crystal, space group, theory, estimated depth of the Ce³⁺ 5d level below the conduction band edge [eV]
Y3O4Br, Cmcm, "r2SCAN+U, at the ground state's structure", 0.12
LuYO2(O2), Cm, "PBEsol, at the ground state's structure", 0.40
Gd3Al5O12, Ia-3d, "r2SCAN+U, at the ground state's structure", 0.35
NaGdI4, P2/c, "r2SCAN+U, at the ground state's structure", 0.50
SrY2F8, C2/m, "PBEsol, at the ground state's structure", 1.13
BaZn2O3, Immm, "r2SCAN+U, at the ground state's structure", -0.27
grossular (Ca3Al2Si3O12), -, "PBEsol, at the ground state's structure", 1.34
Sr3Ge2B6O16, P-1, "r2SCAN+U, at the ground state's structure", 1.30
Ca2YSbO6, R-3, "r2SCAN+U, at the ground state's structure", 0.10
KLuZnSe3, Cmcm, "r2SCAN+U, at the ground state's structure", 0.32
β-Gd2B4O9, -, "PBEsol, at the ground state's structure", 0.80
Tl2LaCl5, Pnma, "r2SCAN+U, at the ground state's structure", 0.78
Cs3LaI6, P42/m, "r2SCAN+U, at the ground state's structure", 0.69
Sr3Al3N5, P-1, "r2SCAN+U, at the ground state's structure", 0.69
cubic Lu2O3, -, "r2SCAN+U, at the ground state's structure", 0.54
LiYSiO4, P21/c, "PBEsol, at the ground state's structure", 0.49
BaB4O7, Pnma, "r2SCAN+U, at the ground state's structure", 3.31
Y(SeO3)F, P21/c, "r2SCAN+U, at the ground state's structure", 0.34
Sr3B2S6, C2/c, "r2SCAN+U, at the ground state's structure", 0.82
Y2BeO4, Pnma, "r2SCAN+U, at the ground state's structure", 0.32
CaSbF5, Cc, "PBEsol, at the ground state's structure", 0.80
NaBa4Al2B8O18Br3, P42nm, "r2SCAN+U, at the ground state's structure", 1.63
SrLu2O4, Pnma, "r2SCAN+U, at the ground state's structure", 0.39
YScO3, Ibca, "PBEsol, at the ground state's structure", 0.25